First-principles data

r²SCAN+rVV10 predicts that CuCoCr2Te6 [I4_1/amd] has a ρ of 6.78 g/cm^3, an E_hull (compound itself excluded from the hull) of 47 meV per atom, an E_coh per atom of 3.45 eV atom⁻¹ and a total density of states (TDOS) at E_F of 0.36 per eV per atom.